First-principles data

orthorhombic Cu2GeSe3 (Imm2), Sn substituting for Se (next to 2 Cu and 2 Ge), 1 in 15; r2SCAN+rVV10; density of states within about 0.4 eV of the Fermi level: 0.214 states/eV per atom
Hf6RuAl2 (P-62m, no. 189); LAK; density of states within about 0.4 eV of the Fermi level: 0.852 states/eV per atom
Ag4SnBi (F-43m, no. 216); r2SCAN+SOC; density of states within about 0.4 eV of the Fermi level: 0.340 states/eV per atom
Pt2PdAl (P4/mbm, no. 127), Co-for-Pt substitution, 1 in 16; GGA-PBEsol; density of states within about 0.4 eV of the Fermi level: 0.599 states/eV per atom; spin polarisation near the Fermi level: -11.82 %; net spin moment of the cell: 2.648 μB; largest spin moment on one atom: 1.685 μB
Co13Pd (Cm), neutral Co vacancy (site 7 of 13), 42-atom cell; GGA-PBEsol; density of states within about 0.4 eV of the Fermi level: 0.996 states/eV per atom; spin polarisation near the Fermi level: -54.72 %; net spin moment of the cell: 62.77 μB; largest spin moment on one atom: 1.786 μB
T′-lanthanum cuprate (I4/mmm, no. 139), Cd-for-La substitution, 1 in 10; GGA-PBEsol; density of states within about 0.4 eV of the Fermi level: 0.555 states/eV per atom
Mo2V2S7Se (P1, no. 1); rev-vdW-DF2; density of states within about 0.4 eV of the Fermi level: 0.570 states/eV per atom
Ba2SrCa (Cm), Zr substituting for Ca, 1 in 9; GGA-PBEsol (remark: doubtful: a missing or small moment may come from starting with too little spin, or none); density of states within about 0.4 eV of the Fermi level: 1.539 states/eV per atom
MgY3Ir2RhZn2 (Amm2, no. 38); r²SCAN; density of states within about 0.4 eV of the Fermi level: 0.473 states/eV per atom
Ti4Fe3Ni (Pmmm, no. 47), Zr-for-Ti substitution (next to 8 Fe), 1 in 16; vdW-DF3-opt2; density of states within about 0.4 eV of the Fermi level: 0.839 states/eV per atom
Pt7Cu (Fm-3m, no. 225), Sn-for-Cu substitution, 25% Sn; r²SCAN (remark: doubtful); density of states within about 0.4 eV of the Fermi level: 1.044 states/eV per atom
TaSn2 (I4/mcm, no. 140), Ga-for-Sn substitution, 1 in 16; HSE12; density of states within about 0.4 eV of the Fermi level: 0.358 states/eV per atom
Mg2RhAl4Ge2 (C2/m, no. 12), neutral Ge vacancy, 36-atom cell; HSE; density of states within about 0.4 eV of the Fermi level: 0.210 states/eV per atom
RuIr3 (P4/mmm, no. 123), Cu-for-Ir substitution (next to 8 Ir and 4 Ru), 1 in 24; HSEsol; density of states within about 0.4 eV of the Fermi level: 0.721 states/eV per atom
Ti4P3 (I-43d), neutral P-on-Ti antisite, 28-atom cell; GGA-PBEsol; density of states within about 0.4 eV of the Fermi level: 0.602 states/eV per atom
Ba2AlTe4 (P21/m, no. 11), neutral Ba vacancy (9-fold site), 28-atom cell; AM05 (remark: doubtful); density of states within about 0.4 eV of the Fermi level: 0.060 states/eV per atom
TaV2W2Si10 (I4/mmm, no. 139), Ge-for-Si substitution (next to 5 Si, 4 V and 1 W), 10% Ge; optB88-vdW; density of states within about 0.4 eV of the Fermi level: 0.288 states/eV per atom
PtIrCu2Al6 (Cm, no. 8); BEEF-vdW; density of states within about 0.4 eV of the Fermi level: 0.207 states/eV per atom
Rh3Zn (R-3m, no. 166), Au-for-Zn substitution (site 2 of 2), 1 in 9; DFT-LDA; density of states within about 0.4 eV of the Fermi level: 1.250 states/eV per atom
SrMgAlSn2 (I-4m2); r²SCAN; density of states within about 0.4 eV of the Fermi level: 0.346 states/eV per atom
La6Sn2Te3S (P-1), neutral La vacancy (next to 3 Sn and 3 Te), 36-atom cell; GGA-PBEsol; density of states within about 0.4 eV of the Fermi level: 0.502 states/eV per atom
InAl5N5P (Cm, no. 8), neutral H in an interstitial position, 36-atom cell; GGA-PBEsol; density of states within about 0.4 eV of the Fermi level: 0.115 states/eV per atom
VRh6Ga (P4/mmm, no. 123); HSE; density of states within about 0.4 eV of the Fermi level: 0.509 states/eV per atom
Sc3Zr3MnSb2 (P-62m), neutral Mn-on-Zr antisite, 27-atom cell; r2SCAN+rVV10; density of states within about 0.4 eV of the Fermi level: 0.746 states/eV per atom; spin polarisation near the Fermi level: 25.83 %; net spin moment of the cell: 8.693 μB; largest spin moment on one atom: 4.076 μB
Ti2Al (P-62m, no. 189); r²SCAN; density of states within about 0.4 eV of the Fermi level: 0.731 states/eV per atom
Cr3Si-type Ta3Pt, Pd-for-Pt substitution, 1 in 8; r2SCAN+SOC; density of states within about 0.4 eV of the Fermi level: 0.913 states/eV per atom
CrRh2Ni5 (Pbam), neutral Cr-on-Ni antisite (site 2 of 3), 32-atom cell; r2SCAN+rVV10; density of states within about 0.4 eV of the Fermi level: 1.326 states/eV per atom
La2AgGa10 (C2/m, no. 12), neutral Ga vacancy (site 3 of 4), 26-atom cell; r²SCAN; density of states within about 0.4 eV of the Fermi level: 0.315 states/eV per atom
Cu8SiGe3 (I4mm); HSE; density of states within about 0.4 eV of the Fermi level: 0.254 states/eV per atom
RhSi2 (Cmce); r²SCAN (remark: doubtful); density of states within about 0.4 eV of the Fermi level: 0.303 states/eV per atom
NbWMn4 (F-43m, no. 216), neutral antisite Nb on the W sublattice, 24-atom cell; r²SCAN; density of states within about 0.4 eV of the Fermi level: 0.967 states/eV per atom; spin polarisation near the Fermi level: 36.16 %; net spin moment of the cell: 25.07 μB; largest spin moment on one atom: 1.880 μB
TaSn2S2Se4 (P3m1, no. 156); HSE06+D3(BJ); density of states within about 0.4 eV of the Fermi level: 0.196 states/eV per atom